DFT-HSE06 predicts that K2CoO3 (Cmcm) has a formation energy of -1.3 eV atom⁻¹.
DFT-PBE predicts that monoclinic CuNbW₂S₆ (C2) has a magnetization M of 0.0 μB per atom.
r2SCAN+U gives Co2PtCl6 (P-3m1) a V/N of 23 Å³/atom.
the learned potential PET-OMATPES, at its own relaxed structure and not DFT's predicts that intermetallic UIr$_2$Be$_2$ (I4/mmm) has a volume after relaxation with a machine-learning potential only of 15.13 Å³/atom, a formation energy of the structure optimised solely with a machine-learnt potential of -0.509 eV atom⁻¹ and a MLIP E$_{hull}$ (MLIP-relaxed structure) of 161 meV per atom.